Calculated properties

formula	case	theory	remark	result
the reaction Mo(N(CH3)2)4* → Mo(CH3NCH2)(N(CH3)2)3* + H* on Mo(321)	-	harmonic transition-state theory on rev-vdW-DF2	this method missed its lab check on barriers; the barrier may be far too high, as the path may not begin at the reactant's lowest pose	log10(k$_{f}$/s⁻¹) at 200 °C 9.2; log10(k$_{f}$/s⁻¹) at 300 °C 9.9; log10(k$_{f}$/s⁻¹) at 400 °C 10.4; log10 of the reverse rate constant in s⁻¹ at 300 °C, per site at unit coverages 1.7; log10 of the reactive sticking coefficient at 300 °C 0.0
otherwise hydrogen-covered (000-1) face of 4H-SiC with bilayer steps	reaction Br* + H* → HBr(g) (recombinative desorption) at an atom of a step's edge and the lower terrace's nearest (Si-Br and C-H), cell cross-section 2.62 nm² parallel to the surface	r²SCAN+rVV10	-	d(Br–H) at the TS (bond formed) 1.46 Å; R(C-H) in the transition-state geometry, bond broken 2.55 Å; R(Si-Br) in the transition-state geometry, bond broken 4.01 Å; ν$_{i}$(TS), lower bound 322 1/cm
the gas-phase dissociation AlF3(NHMe2) → AlF2(NHMe2) + F	-	B2GP-PLYP-D3(BJ)//ωB97X-D3(BJ)	not checked against measurements	BDE at 0 K 7.16 eV
an isolated pair of neutral I and Hf atoms	lowest electronic state found, spin-unrestricted	scalar-relativistic r²SCAN	-	S² expectation value at an internuclear distance of 1.5 Å 3.76; S² expectation value at an internuclear distance of 1.6 Å 3.76; S² expectation value at an internuclear distance of 1.8 Å 0.76; S² expectation value at an internuclear distance of 2 Å 0.80; S² expectation value at an internuclear distance of 2.2 Å 0.86; S² expectation value at an internuclear distance of 2.4 Å 0.94